{"formula": "Ir6CoFe2", "sg": "P-31m, trigonal", "xc": "HSE06", "net magnetic moment μ [μB per atom]": 0.98}
{"formula": "RhSrF6", "sg": "R-3, rhombohedral", "xc": "WC", "net magnetic moment μ [μB per atom]": 0.12}
{"formula": "AlIrFeHf", "sg": "F-43m, cubic", "case": "in the HfFeIrIn lattice", "xc": "LDA", "net magnetic moment μ [μB per atom]": 0.00}
{"formula": "FePtIrTi", "sg": "Pmmm, orthorhombic", "xc": "optB88-vdW", "net magnetic moment μ [μB per atom]": 0.54}
{"formula": "iron orthotantalate (FeTaO4)", "sg": "F222, orthorhombic", "xc": "HISS", "net magnetic moment μ [μB per atom]": 0.00}
{"formula": "Ni4Ru3Co", "sg": "P4/mmm, tetragonal", "xc": "PBEsol+SOC", "net magnetic moment μ [μB per atom]": 0.33}
{"formula": "V3Mg2O8", "sg": "P63mc, hexagonal", "case": "in the Mg2Mo3O8 lattice", "xc": "r2SCAN", "net magnetic moment μ [μB per atom]": 0.23}
{"formula": "NiIrMnMo", "sg": "Pmmm, orthorhombic", "xc": "LDA", "net magnetic moment μ [μB per atom]": 0.36}
{"formula": "Mn3Nb2Ti", "sg": "P4/mmm, tetragonal", "case": "uniaxially strained by +1% along [100], zero transverse strain", "xc": "PBEsol", "net magnetic moment μ [μB per atom]": 0.05}
{"formula": "AlPt2Fe2", "sg": "C2/m, monoclinic", "xc": "LDA (VWN)", "net magnetic moment μ [μB per atom]": 1.06}
{"formula": "CdCoS2", "sg": "P-4m2", "xc": "r²SCAN+SOC", "remark": "not the ground state", "net magnetic moment μ [μB per atom]": 0.75}
{"formula": "Pb2Fe", "sg": "I4/mcm, tetragonal", "xc": "LDA (VWN)", "net magnetic moment μ [μB per atom]": 0.77}